Computed values

[DFT (PBEsol)] CrTiZrN₃ (Imm2, No. 44): net magnetic moment μ = 0.37 μB/atom
[DFT (PBE)] LuCoMnSi₂ (I-4m2, No. 119): net magnetic moment μ = 0.38 μB/atom
[DFT (PBE)] Fe₂CoAg (110) surface (Pmmm, No. 47), film thickness 8.6 Å: net magnetic moment μ = 1.84 μB/atom
[DFT (PBEsol)] EuCl₂ (Fm-3m, No. 225): net magnetic moment μ = 2.33 μB/atom